DFT results

formula	space group	method	alloy formation enthalpy from the P-42m parent compounds AlIn<sub>2</sub>GaAs<sub>4</sub> and AlIn<sub>2</sub>GaP<sub>4</sub> [meV per atom]
AlIn2GaAs2P2	Cmm2	PBEsol+D3(BJ)	5.571
AlIn2GaAs3P	Cm	PET-OMat-S+D3(BJ) (machine-learned potential)	4.847